First-principles data

crystal	symmetry	theory	B0 [GPa]
ZrCoGe	P4/nmm, tetragonal	DFT (PBEsol)	166
CaMgPb	Pnma	PET-OMAD-S (machine-learned potential)	36